GGA-PBE predicts that a caesium triiodide(0 0 1) slab in Pnma (10.1 Å thick film) has a conduction band minimum below the vacuum level of 3.98 eV.

rev-vdW-DF2 gives a phosphorus-for-tellurium substitution (site 3 of 3) in Mo2SeTe3 in P3m1 (1 out of 12) a substitutional energy of 0.36 eV.

GGA-PBE predicts that Si3C in P-4m2 has an average DOS within approximately ±0.4 eV of the Fermi level of 0.123 states/eV per atom.

MACE-MPA-0 (machine-learned potential) gives a phosphorus-for-sulfur substitution in LiScS2 in R-3m (1 out of 14) a substitutional energy of 2.33 eV.

LDA gives an atomically thin sheet of nickel dibromide in R-3m (1 layer thick) a valence band maximum below the vacuum level of 5.98 eV.

GGA-PBEsol predicts that InGaS2 in Pmn2_1 has a min. optical phonon freq. at Γ (imag. as negative) of 51.67 cm-1.

PET-OMat-S (machine-learned potential) predicts that TaW2Ru9 in P-3m1 has a V/N of 14.5 Å³/atom.

SevenNet-l3i5 (machine-learned potential) predicts that Cs2SiCl2F4 in I4/mmm (remark: doubtful: it relaxed to a cell whose proportions differ from the given one's by over 8%) has a modulus of rigidity (Hill average) of 5.49 GPa, a Hill-averaged Young's modulus of 14.18 GPa, a highest phonon frequency at q = 0 for the cell used in the calculation of 711.1 cm-1, an energy of mixing ΔE_mix (reference states: Cs2SiF6 and Cs2SiCl6, both in space group Fm-3m) of 2.542 meV/atom, a VRH Poisson's ratio of 0.292 and a speed of sound (longitudinal, polycrystalline) of 2.393 km s⁻¹.